First-principles data

Crystal, System, Theory, Hirshfeld charge of the SiH group [e], Hirshfeld charge of the SiH2 group [e]
gaseous Si2H3⁻, "singlet, anion of: disilenyl radical", ωB97X-D3(BJ), -0.56, -0.44